Computed values

Nb2Ru3Si2 (#160) by GW (G0W0 from HSE06) -> calculated min. direct gap 0.90 eV, renormalisation factor Z at the valence-band maximum 0.78, QP weight at the CBM 0.78, calculated E_g (with SOC) 0.38 eV, calculated smallest same-k valence-to-conduction gap with SOC 0.90 eV
MgPdGa (P-6m2) by DFT (r2SCAN) -> perceptual lightness L* 82, CIELAB a* 3, color parameter b* 3, CIELAB chroma C* 4
Sc3Rh3Ge2As (#189) by DFT (r2SCAN) -> density of states at the Fermi level 0.39 per eV per atom
NaAlNb(PO4)3 (#161) by r2SCAN shifted to the HSE06 gap -> refractive index extrapolated to infinite wavelength 1.72, electronic dielectric constant 2.95, n at 589 nm 1.75, zero-frequency electronic birefringence Δn(0) 0.005, birefringence (λ = 589 nm) 0.003, Abbe number 29
BiCuRuO5 (C2/c) by r2SCAN+U -> mean atomic volume 13.2 A^3/atom
spinel MgSc2Te4 by r2SCAN+rVV10 -> shear elastic modulus 16.3 GPa, Young's modulus 44.0 GPa, Poisson ratio (ν) 0.35, ρ 4.74 g/cc, inverse volume compressibility 49.0 GPa, universal anisotropy factor A_U 0.82
Cs2SnPo3 (#12) by r2SCAN+rVV10 -> electric field gradient V_zz at Sn -10.3 ×10²¹ V/m², Sn-site field-gradient asymmetry parameter 0.69
EuSnTeO6 (#149) by DFT (r2SCAN) -> orbital-resolved DOS at E_F for O 2p (eV⁻¹ per O atom) 0.020